Calculated properties

potassium tetrahydrogallate (KGaH₄) (Pnma, #62), Sr at the K position by HSE06 => transition level above valence band (+1/-1) 4.98 eV, transition level below conduction band (+1/-1) 1.26 eV, transition level above valence band (-1/-3) 6.01 eV, transition level below conduction band (-1/-3) 0.23 eV